Computed values

Cu4 In1 Pd15 in P4/mmm, no. 123; r2SCAN; volume 14 Å³ per atom
B2 Fe5 Mn2 Si1 in P4/mbm, no. 127; r2SCAN; volume 10 Å³ per atom
K2EuNb2O7 in I4/mmm; r2SCAN; volume 14 Å³ per atom
Ba1 Cu1 N4 Pu2 in Cmcm, no. 63; r2SCAN; volume 15 Å³ per atom
Y1 Zn1 Zr1 in Cmcm, no. 63; r2SCAN; volume 23 Å³ per atom
Cs3 S4 U1 in Cmmm, no. 65; r2SCAN+rVV10; volume 35 Å³ per atom
RbK2AsBr6 in R3; r2SCAN+rVV10; volume 36 Å³ per atom
Am1 Ba1 Hf1 O6 Sr1 in P-1, no. 2; r2SCAN; volume 15 Å³ per atom
In2 Mg1 Pd4 Y1 in R-3m, no. 166; r2SCAN; volume 18 Å³ per atom
Br4 Ga1 Sc1 in C2/m, no. 12; r2SCAN+rVV10; volume 30 Å³ per atom
Al3 Fe2 Sr1 in Cmcm, no. 63; r2SCAN; volume 19 Å³ per atom
Ga4 Ir2 Ru1 in I4/mmm, no. 139; r2SCAN; volume 15 Å³ per atom